formula	space group	case	method	conduction band minimum below the vacuum level [eV]
monoclinic Ga2AlB2As5	Cm	(010)-oriented surface, 7.4 Å thick film	TM	4.27